DFT results

formula  space group  theory  result
Al3 Bi2 In1 P2  No. 35  DFT (PBEsol)  V/N 26.8 Å³/atom
Al3 Ir1 La1  No. 107  N12  D(E) averaged from about 0.2 eV below to about 0.2 eV above EF 0.620 states/eV per atom